Calculations on a B atom occupying a N lattice site (BN) in ZnLa3N (R-3c) (1 in 6) with r²SCAN yield a DOS within ~0.4 eV of EF of 0.688 states/eV per atom.
With BEEF-vdW, we obtain for a Pd atom occupying a Hg lattice site (PdHg) in stannite HgCu2GeS4 (1 in 4) (remark: doubtful) a total magnetization of the cell of 0.005 μ_B and a highest spin magnetic moment among all atomic sites of 0.001 μ_B.
Calculations on a neutral Bi vacancy defect (VBi) in Bi3Mg4 (I-43d) (28-atom cell, Bi-rich) with PBEsol yield an energy of formation of 0.5 eV.
Calculations on Ag7Rh (Fm-3m) with PBEsol yield a Poisson's ratio (Voigt–Reuss–Hill average) of 0.375.
Calculations on Sn substituting for In in WPt6In (P4/mmm) (1 in 4) with r²SCAN yield a substitution energy E_sub of 0.7 eV.
With PBEsol, we obtain for CeP2 (P2_1/c) a magnetization M of 0.1 μB per atom.
With HSE06, we obtain for CoNbB2 (Pnma) a theoretical electronic band gap of 0.0 eV.
With PBEsol, we obtain for a neutral Zr vacancy defect (VZr) in ZrHf4C2N3 (I4mm) (50-atom cell, from the pure elements) an energy of formation of 6.9 eV.
With PBEsol, we obtain for a neutral Ga vacancy defect (VGa) in Ga2ScLa (Fm-3m) (32-atom cell, from the pure elements) (remark: doubtful) an energy of formation of 1.6 eV.
Calculations on the (10-10) surface of Sc2BiSe (R-3m) (4.6 Å film) with r²SCAN (remark: doubtful) yield a work function φ of 4.2 eV.
With r²SCAN+SOC, we obtain for a neutral Al antisite on the Ge site (AlGe) in AlLa2Ge2 (P4/mbm) (30-atom cell) a DOS within ~0.4 eV of EF of 0.448 states/eV per atom.
Calculations on a Sc atom occupying a Ta lattice site (ScTa) in orthorhombic TaLaO4 (1 in 4) with r²SCAN+D3(BJ)-ATM yield a total magnetization of the cell of 2 μ_B and a highest spin magnetic moment among all atomic sites of 0.753 μ_B.
Calculations on BiSr4Te3 (Pm-3m) with HSEsol yield a DOS within ~0.4 eV of EF of 0.433 states/eV per atom.
Calculations on a neutral Te vacancy defect (VTe) (site 5 of 5) in BiLa4Te7 (P-4m2) (24-atom cell, from the pure elements) with r²SCAN yield an energy of formation of 3.8 eV.
Calculations on a Ga atom occupying a Bi lattice site (GaBi) in anti-ThCr2Si2-type BiLa2O2 (1 in 5) with r²SCAN-L yield a DOS within ~0.4 eV of EF of 0.302 states/eV per atom.
Measurements on InGaP2 (phase not stated) find a band gap of 1.86 eV (lattice-matched to GaAs; varies with ordering). Calculations on InGaP2 (P3m1) with LDA yield a theoretical maximum bandgap in the neighbourhood of the Fermi energy of 0.471 eV and a theoretical E_LUMO − E_HOMO of 0.471 eV.
With SevenNet-l3i5 (machine-learned potential), we obtain for an AlZn2Ba(11-20) slab (R-3m) (4.4 Å film) a surface formation energy of 0.5 J/m2.
Calculations on a Cd atom occupying a Pd lattice site (CdPd) (next to 2 Ga, 2 Ge and 7 Pd) in GaPd8Ge2 (Immm) (4.17% Cd) with HSE06 yield a DOS within ~0.4 eV of EF of 0.238 states/eV per atom.
Calculations on a Zn4HgS2Te3(11-20) slab (R3m) (8.3 Å film) with PET-MAD-S 1.6 (machine-learned potential) yield a surface formation energy of 0.2 J/m2.
With vdW-DF-cx, we obtain for a sheet of rhombohedral CrCl3 (R-3) (1 layer) (remark: doubtful) a CBM effective mass of 3.29 m_e.
Calculations on a RuCaAsF(101) slab (P4/nmm) (10.8 Å film) with r²SCAN yield a DOS within ~0.2 eV of EF of 0.281 states/eV per atom.
Calculations on a neutral S vacancy defect (VS) (next to 2 Hf and 1 Zr) in SnZr2Hf2S10 (P-1) (30-atom cell) with r²SCAN+D3(BJ) yield an average outward breathing displacement of the defect's nearest neighbours of 0.382 angstrom and a greatest distance moved by any host atom of 0.477 angstrom.
Calculations on an Y2Se3(10-11) slab (R-3c) (5.9 Å film) with HSE06 yield a CBM depth below vacuum of 3.4 eV.
Calculations on a SnTi3(100) slab (I4/mmm) (8.0 Å film) with HSE06 yield a theoretical electronic band gap of 0.0 eV.
Calculations on a Rh2UGe2(100) slab (P4/nmm) (6.2 Å film) with PBEsol (remark: not the ground state; doubtful: the cell's symmetry or starting geometry may have kept it from a lower structure) yield a magnetization M of 0.5 μB per atom.
Calculations on a neutral Au antisite on the Mg site (AuMg) in AlAu5Mg (P4/mmm) (28-atom cell) with r²SCAN yield an average outward breathing displacement of the defect's nearest neighbours of 0.024 angstrom and a greatest distance moved by any host atom of 0.031 angstrom.
With r²SCAN, we obtain for a neutral Nb antisite on the Rh site (NbRh) in RhMn3Nb2 (P6_3/mmc) (36-atom cell) a DOS within ~0.4 eV of EF of 1.065 states/eV per atom.
With LDA, we obtain for a PdRb2H2(001) slab (I4/mmm) (19.0 Å film) (remark: doubtful: it includes the strain energy of another functional's geometry) a surface formation energy of 0.1 J/m2.
Calculations on RhIr3Sr2 (R-3m) with optB88-vdW yield a theoretical electronic band gap of 0.0 eV.
Calculations on a Bi atom occupying a Ni lattice site (BiNi) in awaruite (FeNi3) (1 in 24) with PBEsol (remark: doubtful) yield a total magnetization of the cell of 36.86 μ_B.
With PBEsol, we obtain for a Mo2Ti3WC6(110) slab (C2/m) (8.6 Å film) a DOS within ~0.2 eV of EF of 0.427 states/eV per atom.
With LDA, we obtain for a Cl atom occupying an O lattice site (ClO) (site 1 of 2) in TaCa2Na3O6 (Fddd) (1 in 12) (remark: doubtful: it includes the strain energy of another functional's geometry) a substitution energy E_sub of 4.3 eV.